{"compound": "thermal ALD of Co on Co(0001) from Co(Me-amd)2, then chd", "system": "doses: 10 Pa for 2 s then 100 Pa for 10 s, with 5 s purges, Me-amd: N,N'-dimethylacetamidinate, chd: 1,3-cyclohexadiene", "method": "a mean-field microkinetic model on RPBE//rev-vdW-DF2 (worse than guessing on published processes)", "remark": "this model missed its lab check; the model has no sink for the precursor's carbon, so any that stays limits growth; saturation is unsure, as dense layers rebuild the surface; no growth of Co, with solid C favoured; that may be false, as this functional puts deposition too far uphill", "net Co atom uptake per ALD cycle at 300 °C [atoms/nm²]": 0.00, "net Co atom uptake per ALD cycle at 400 °C [atoms/nm²]": 0.00}